Task: estimate the LDA result for Cd substituting for In in InGaS2 (space group P-6m2) (1 in 8) (remark: doubtful).
Answer: total magnetic moment per cell 0.001 μB and max. atomic spin moment m$_{s}$ 0.000 μB

Q: What does PET-OMat-S (machine-learned potential) give for Ge2Sb2Te5 (space group Cm)?
A: The atomic volume is 32.3 Å³ per atom.

Task: estimate the r²SCAN result for Ca1 Cl2(111) (space group Fm$\bar{3}$m, no. 225) (film 3.8 angstroms in thickness).
Answer: mean distance to the closest neighbouring atom 2.943 Å, extent of the slab's atomic coordinates along the surface normal 2.169 Å and minimum interatomic distance 2.943 Å

Task: estimate the WC result for a neutral N-site vacancy (V$_{N}$) (next to 3 Si) in Hf3 N8 Si3 (space group R3, no. 146) (28-atom host supercell, chemical potentials taken from the elemental phases) (remark: doubtful: it includes the strain energy of another functional's geometry).
Answer: E$_{f}$ 4.52 eV

Q: What does LDA give for a neutral W-site vacancy (V$_{W}$) in tungstenite (WS$_{2}$) (space group P6$_{3}$/mmc, no. 194) (W-rich environment, 24 atoms per supercell) (remark: doubtful: it includes the strain energy of another functional's geometry)?
A: The E$_{f}$ is 6.69 eV.

Task: estimate the PET-OMat-S (machine-learned potential) result for a neutral Ti-on-Nb antisite defect (Ti$_{Nb}$) in N5 Nb1 Ti4 (space group R$\bar{3}$m, no. 166) (40-atom host supercell, chemical potentials taken from the elemental phases).
Answer: E$_{f}$ -1.59 eV

Task: estimate the LDA result for Ag1 Mg1 Zn1 (space group Cmcm, no. 63) (remark: doubtful: the cell and its end members may not have kept one structure).
Answer: ΔE$_{mix}$ vs. P63/mmc AgZn$_{2}$ and P63/mmc AgMg$_{2}$ -75.59 meV atom⁻¹

Q: What does PBE give for Si substituting for B in w-BN (space group P63mc) (1 in 24) (remark: doubtful)?
A: The total magnetic moment per cell is 0.156 μB and the max. atomic spin moment m$_{s}$ is 0.016 μB.

Q: What does PBEsol give for L12 TiPt$_{3}$(111) (film 11.3 angstroms in thickness)?
A: The surface energy is 2.02 J/m^2.

Task: estimate the PET-OMat-S (machine-learned potential) result for C substituting for P in Al2NP (space group R3m) (1 in 7).
Answer: substitutional energy 0.68 eV

Task: estimate the r²SCAN result for MoAlB MAB phase(001) (film 7.7 angstroms in thickness).
Answer: density of states N(E) averaged over approximately E$_{F}$ ± 0.2 eV 0.455 states/eV per atom

Task: estimate the PBE result for Ge1 Ni1 Pd1 Si1(010) (space group Pmc2$_{1}$, no. 26) (film 18.2 angstroms in thickness).
Answer: density of states N(E) averaged over approximately E$_{F}$ ± 0.2 eV 0.389 states/eV per atom

Task: estimate the PW91 result for a neutral Ge-site vacancy (V$_{Ge}$) (site 4 of 4) in ordered Si$_{0.5}$Ge$_{0.5}$ (space group Pmm2, no. 25) (cell size N$_{atoms}$ = 24).
Answer: calculated occupied-unoccupied gap 0.000 eV

Q: What does r²SCAN give for a Sb-on-Ge substitution (Sb$_{Ge}$) in B20 RhGe (space group P2$_{1}$3, no. 198) (1/16 substitution)?
A: The cell parameter a is 4.939 Å, the mean distance between the dopant and its 13 nearest neighbours is 2.912 Å and the change in average atomic volume is 2.115 %.

Q: What does r²SCAN give for a neutral Si vacancy (site 10 of 11) in GeSi11 (space group P3m1) (36-atom cell)?
A: The calculated occupied-unoccupied gap is 0.000 eV.

Q: What does optB86b-vdW give for a neutral Ir-site vacancy (V$_{Ir}$) in Ir1 La1 Si3 (space group I4mm, no. 107) (45-atom host supercell, chemical potentials taken from the elemental phases) (remark: doubtful: it includes the strain energy of another functional's geometry)?
A: The E$_{f}$ is 3.65 eV.